Calculated properties

ordered Sn0.5Si0.5AsS [P1] by r2SCAN+D3(BJ) (remark: doubtful: the cell and its end members may not have kept one structure) → alloy formation enthalpy from the P-1 parent compounds SiAsS and SnAsS 5.737 meV/atom